First-principles data

| Formula | Space group | Case | Functional | Remark | Result |
|---|---|---|---|---|---|
| methylated amorphous SiO2 (a model of SiOCH), with 2.8 Si-CH3 and 1.4 OH per nm² | - | H2 adsorbed on a full inhibitor layer of (dimethylamino)trimethylsilane (bound by SiMe3(NMe2) + H* → SiC3H9* + C2H7N; 0.7 per nm²), 1.45 nm² cell, gas at 10 Pa | transition-state theory on HSE06-D3(BJ)//r2SCAN+rVV10 | r2SCAN+rVV10 missed its lab check on layers' densities and losses; one patch of a glass that a learned potential made; the slab may have a lower form | log10 θeq of the intact molecule at 250 °C, neglecting reactions -6.5 |
| elemental lithium (Li) | Fm-3m, no. 225 | grain-boundary-free, perfectly rough surfaces (p = 0), orientationally averaged | r2SCAN + a Boltzmann size-effect model | not checked against measurements | electrical resistivity at T = 295 K for a square cross-section interconnect line with 5 nm width 28.4 μΩ·cm; electrical resistivity at T = 295 K for a square cross-section interconnect line with 10 nm width 18.5 μΩ·cm; electrical resistivity at T = 295 K for a square cross-section interconnect line with 20 nm width 13.4 μΩ·cm; electrical resistivity at T = 295 K for a square cross-section interconnect line with 50 nm width 10.5 μΩ·cm |
| bare Au(111) | - | ordered monolayer of the carboxylic acid C9H18O2 (R-COOH → RCOO* + ½ H2, R = octyl), 4.58 molecules per nm², 1 per cell | r2SCAN+rVV10 on rev-vdW-DF2 geometries | this kind of calculation missed its lab check; such changes were mostly too negative; without the herringbone reconstruction | change in work function after coating (Δφ) -0.75 eV |
| amorphous SiBCN with 8% H (modelled as Si28B24N54C8H10) | - | reaction Si-C + HF → Si-F + H-C of one molecule with one Si-C bond, mean over 3 typical bonds | r2SCAN on r2SCAN+rVV10 geometries | the same calculation in r2SCAN+rVV10 missed its lab check on reaction energies; the glass is a bond-switching model; this glass's gap and easiest reactions may be those of defects; many such bonds gave no path | energy of reaction from the separated gas molecule and glass, negative when energetically favored -0.02 eV |